Simulation summary

r2SCAN+U run on strontium cobalt iron oxide Sr3CoFe2O9 (#12) finished: log moment slope with log volume = 0.27, hydrostatic bulk modulus = 149 GPa
DFT (r2SCAN) run on CaLa14Al (P4/mmm) finished: log moment slope with log volume = 3.91, hydrostatic bulk modulus = 22.7 GPa